Computed values

HfTiRh6In4 (Amm2), biaxial ε_∥ = +2%, (001) plane; r2SCAN meta-GGA; lattice constant a: 6.939 Å; lattice constant b: 4.471 Å; lattice constant c: 12.87 Å; density: 10.84 g/cm³; mean distance to the nearest neighbour: 2.706 Å; shortest distance from Rh to its first shell of neighbours: 2.655 Å
Hf2PtS6 (P-3m1); r²SCAN+D3(BJ); lattice constant a: 3.590 Å; lattice constant c: 16.95 Å; density: 6.535 g/cm³; mean distance to the nearest neighbour: 2.484 Å
LuBiO2 (R-3m), -0.75% uniaxial strain along [0001]; r2SCAN meta-GGA; lattice constant a: 3.442 Å; lattice constant c: 20.56 Å; density: 9.825 g/cm³; mean distance to the nearest neighbour: 2.280 Å; shortest distance from O to its first shell of neighbours: 2.248 Å; longest distance from O to its first shell of neighbours: 2.376 Å
CaMg2Ir (Cmcm); r2SCAN meta-GGA; lattice constant a: 4.243 Å; lattice constant b: 10.38 Å; lattice constant c: 8.003 Å; density: 5.291 g/cm³; mean distance to the nearest neighbour: 2.780 Å; shortest distance from Ir to its first shell of neighbours: 2.704 Å